Calculated properties

According to LC-ωPBE-D3(BJ)/SMD//B3LYP-D4, the aqueous cleavage of the Ti-N bond of Ti(OOH)(OH)2-NHTi(OH)3 (a cluster model of titanium nitride in peroxide) by F⁻ (3 further explicit waters, etchant at 1 mol/L, a path on which the metal first binds the new group) (remark: this method missed its lab check; the metal has fewer neighbors than in many solids, so may react far more easily than its film; the metal may hold too few waters; ωB97M-V's barriers on metals are below measured ones; forms with a further bridge, which can be much lower, were left out) has a Gibbs energy barrier at 25 °C (largest rise from the reactants or any minimum reached first) of 32.0 kJ/mol and a log10 of the Eyring rate per bond in s⁻¹ (25 °C, 1 mol/L of etchant) of 7.2.
At the ωB97M-V/SMD//B3LYP-D4 level, wet-etch hydrolysis of the Si-O bond of Si(CH$_{2}$CH$_{2}$CF$_{3}$)(OH)$_{2}$-OSiH$_{3}$ by water with H$_{3}$PO$_{4}$ as helper (cluster stand-in for a low-k film or silane monolayer) (3 further explicit waters, etchant at 1 mol/L, an alternative to the lowest path found, associative path) (remark: this method missed its lab check) shows a Gibbs energy barrier at 25 °C (largest rise from the reactants or any minimum reached first) of 103.7 kJ/mol.
At the PBE0-D3(BJ)/SMD//B3LYP-D4 level, the aqueous Zr(OH)$_{2}$F-OZr(OH)$_{3}$ + H$_{3}$PO$_{4}$ reaction (Zr–O cleavage, ZrO$_{2}$ cluster model) (3 further explicit waters, etchant at 1 mol/L, a path on which the metal first binds the new group) (remark: this method missed its lab check; the metal has fewer neighbors than in many solids, so may react far more easily than its film; the metal may hold too few waters; ωB97M-V's barriers on metals are below measured ones; forms with a further bridge, which can be much lower, were left out) shows a Gibbs energy barrier at 25 °C (largest rise from the reactants or any minimum reached first, even off the path) of 44.6 kJ/mol and a log10 of the Eyring rate per bond in s⁻¹ (25 °C, 1 mol/L of etchant) of 5.0.
At the LC-ωPBE-D3(BJ)/SMD//B3LYP-D4 level, the oxidation of the Si-Si bond in the silicon cluster model SiF$_{3}$-SiH$_{3}$ by aqueous H$_{2}$O$_{2}$/HF (3 further explicit waters, etchant at 1 mol/L, its parts already together, multistep oxidation) (remark: this method missed its lab check) shows a Gibbs energy barrier at 25 °C (largest rise from the reactants or any minimum reached first) of 81.7 kJ/mol and a log10 of the Eyring rate per bond in s⁻¹ (25 °C, 1 mol/L of preassociated etchant) of -1.5.
At the ωB97M-V/C-PCM//B3LYP-D4 level, H$_{3}$PO$_{4}$-mediated Si–Ge bond hydrolysis in Si(OH)$_{3}$–GeH$_{3}$ (SiGe cluster model) in water (3 further explicit waters, etchant at 1 mol/L, associative path) (remark: this method missed its lab check; ωB97M-V's barriers for Ge and SiGe are far above those from measured etch rates) shows a Gibbs energy barrier at 25 °C (largest rise from the reactants or any minimum reached first) of 86.7 kJ/mol and a log10 of the Eyring rate per bond in s⁻¹ (25 °C, 1 mol/L of etchant) of -2.4.
According to ωB97M-V/SMD//B3LYP-D4, aqueous-phase Si–N bond cleavage by H2O in the silicon nitride model cluster Si(NH$_{2}$)$_{3}$-NH$_{2}$ (1 further explicit water, in pure water, associative path) (remark: this method missed its lab check; ωB97M-V's Si-N barriers are far below those from measured etch rates) has a Gibbs energy barrier at 25 °C (largest rise from the reactants or any minimum reached first) of 89.7 kJ/mol and a log10 of the Eyring rate per bond in s⁻¹ (25 °C, in pure water) of -2.9.
At the PBE0-D3(BJ)/SMD//B3LYP-D4 level, the cleavage of the Ti–O bond by aqueous HF$_{2}$⁻ in the TiF$_{3}$-OTi(OH)$_{3}$ cluster model of TiO$_{2}$ (3 further explicit waters, etchant at 1 mol/L, an alternative to the lowest path found, a path on which the metal first binds the new group) (remark: this method missed its lab check; the metal has fewer neighbors than in many solids, so may react far more easily than its film; the metal may hold too few waters; ωB97M-V's barriers on metals are below measured ones; forms with a further bridge, which can be much lower, were left out) shows a Gibbs energy barrier at 25 °C (largest rise from the reactants or any minimum reached first) of 70.1 kJ/mol.
According to LC-ωPBE-D3(BJ)/SMD//B3LYP-D4, the aqueous cleavage of the Si-O bond of Si(OH)3-OC(O)CH3 (a cluster model of deposited SiO2) by HF (3 further explicit waters, etchant at 1 mol/L, associative path) (remark: this method missed its lab check) has a Gibbs energy barrier at 25 °C (largest rise from the reactants or any minimum reached first) of 41.0 kJ/mol and a log10 of the Eyring rate per bond in s⁻¹ (25 °C, 1 mol/L of etchant) of 5.6.
At the r2SCAN-D4/SMD//B3LYP-D4 level, the HF$_{2}$⁻-mediated aqueous cleavage, with NH$_{4}$⁺, of the Si-Si bond of Si(OH)$_{2}$-Si on a cage edge, in a ten-atom silicon cluster model capped with H mimicking a (100) face (3 further explicit waters, etchant at 1 mol/L, its parts already together, associative path) (remark: this method missed its lab check) shows a Gibbs energy barrier at 25 °C (largest rise from the reactants or any minimum reached first) of 48.4 kJ/mol and a log10 of the Eyring rate per bond in s⁻¹ (25 °C, 1 mol/L of preassociated etchant) of 4.3.
At the ωB97M-V/C-PCM//B3LYP-D4 level, Si-O bond breaking by H$_{3}$PO$_{4}$ in the water-solvated Si(CH$_{3}$)F$_{2}$-OSiH$_{3}$ cluster model of a low-permittivity organosilicate (3 further explicit waters, etchant at 1 mol/L, an alternative to the lowest path found, associative path) (remark: this method missed its lab check) shows a Gibbs energy barrier at 25 °C (largest rise from the reactants or any minimum reached first) of 78.7 kJ/mol.
According to LC-ωPBE-D3(BJ)/SMD//B3LYP-D4, the aqueous cleavage of the Si-O bond of Si(OH)3-OPO(OH)2 (a cluster model of phosphosilicate glass) by F⁻ with NH4⁺ (3 further explicit waters, etchant at 1 mol/L, its parts already together, associative path) (remark: this method missed its lab check) has a Gibbs energy barrier at 25 °C (largest rise from the reactants or any minimum reached first) of 35.9 kJ/mol and a log10 of the Eyring rate per bond in s⁻¹ (25 °C, 1 mol/L of preassociated etchant) of 6.5.
According to ωB97M-V/SMD//B3LYP-D4, the aqueous Ga(OH)$_{2}$(H$_{2}$O)-AsH$_{2}$ + HCl reaction (Ga–As cleavage, GaAs cluster model) (3 further explicit waters, etchant at 1 mol/L, its parts already together, a path on which the metal first binds the new group) (remark: this method missed its lab check; the metal has fewer neighbors than in many solids, so may react far more easily than its film; the metal may hold too few waters; ωB97M-V's barriers on metals are below measured ones) has a Gibbs energy barrier at 25 °C (largest rise from the reactants or any minimum reached first) of 81.2 kJ/mol and a log10 of the Eyring rate per bond in s⁻¹ (25 °C, 1 mol/L of preassociated etchant) of -1.4.